{"compound": "HfZr2S6", "space_group": "R-3, rhombohedral", "method": "HSE06+D3", "V/N [Å^3/atom]": 23.1}
{"compound": "β-InSe", "system": "point defect C_In, 1 in 16", "method": "r2SCAN+D3(BJ)", "length of lattice vector a [Å]": 3.993, "c-axis length [Å]": 16.78, "mean distance between the dopant and its 4 nearest neighbours [Å]": 2.146, "lattice volume change on a per-atom basis [%]": -2.844}
{"compound": "Li2CaBr4", "space_group": "C2/m, monoclinic", "method": "PET-MAD-S 1.6+D3(BJ) (machine-learned potential)", "lowest q = 0 optical phonon frequency ν_opt (minus sign if imaginary) [1/cm]": 45.55}
{"compound": "γ-H4NI", "system": "atomically thin sheet, 2 layers", "method": "r2SCAN+D3(BJ)", "IP [eV]": 6.94}
{"compound": "Pt5PdCu6", "space_group": "P2/m", "system": "Co substituting for Pt (next to 8 Cu and 4 Pt), 1 in 10", "method": "DFT (PBEsol)", "length of lattice vector a [Å]": 4.463, "lattice constant b [Å]": 5.432, "c-axis length [Å]": 6.487, "mean distance between the dopant and its 12 nearest neighbours [Å]": 2.610, "lattice volume change on a per-atom basis [%]": -1.139}
{"compound": "Cu2InSe2S", "space_group": "Cc, monoclinic", "system": "(010) surface plane, 17.6 Å film", "method": "r2SCAN+SOC", "density of electronic states g(E) within roughly 0.2 eV on either side of the Fermi level [states/eV per atom]": 0.576}
{"compound": "Mg4CuIn", "space_group": "C2/c", "system": "Zn substituting for Mg (13-fold site), 1 in 16", "method": "optB88-vdW", "density of electronic states g(E) within roughly 0.4 eV on either side of the Fermi level [states/eV per atom]": 0.368}
{"compound": "BaRh6Ge4", "space_group": "P-6m2, hexagonal", "system": "neutral point defect Va_Ge (9-fold site), 33-atom cell", "method": "r2SCAN+SOC", "density of electronic states g(E) within roughly 0.4 eV on either side of the Fermi level [states/eV per atom]": 0.609}
{"compound": "Zn8S7Se", "space_group": "P-4m2", "method": "HISS", "theoretical width of the largest electronic gap close to E_F [eV]": 3.641, "theoretical energy of the lowest unoccupied state relative to the highest occupied state [eV]": 3.641}
{"compound": "Co5Pd2", "space_group": "C2/m, monoclinic", "system": "(100) surface plane, 8.4 Å film", "method": "DFT (r2SCAN)", "density of electronic states g(E) within roughly 0.2 eV on either side of the Fermi level [states/eV per atom]": 0.847, "spin polarisation near the Fermi level [%]": -65.55, "maximum local spin moment [μ_B]": 2.155}
{"compound": "ordered ZnSe0.5Te0.5", "space_group": "Cm, monoclinic", "system": "(010) surface plane, 10.4 Å film", "method": "r2SCAN+D4", "E_vac − E_CBM [eV]": 3.50}
{"compound": "Pd3NiSb8", "space_group": "R-3, rhombohedral", "system": "(0001) surface plane, 3.7 Å film", "method": "DFT (LDA)", "remark": "doubtful: it includes the strain energy of another functional's geometry", "E_surf [J/m^2]": 0.67}
{"compound": "PbSnS2", "space_group": "C2/m, monoclinic", "system": "(010) surface plane, 8.2 Å film", "method": "HISS", "theoretical lowest direct bandgap [eV]": 2.183}
{"compound": "TiCu4", "space_group": "I4/m, tetragonal", "system": "(100) surface plane, 5.8 Å film", "method": "DFT (PBEsol)", "theoretical VBM–CBM gap [eV]": 0.00}
{"compound": "CrTeSe4", "space_group": "P2/m, monoclinic", "method": "r2SCAN+rVV10", "density of electronic states g(E) within roughly 0.4 eV on either side of the Fermi level [states/eV per atom]": 0.308, "spin polarisation near the Fermi level [%]": 36.41, "maximum local spin moment [μ_B]": 2.931}
{"compound": "Ti5Si2N3", "space_group": "Immm, orthorhombic", "method": "DFT (r2SCAN)", "V/N [Å^3/atom]": 12.2}